r2SCAN run on Lu2IrIn8 (P4/mmm), spin-paired calculation finished: calculated bandgap energy = 0.00 eV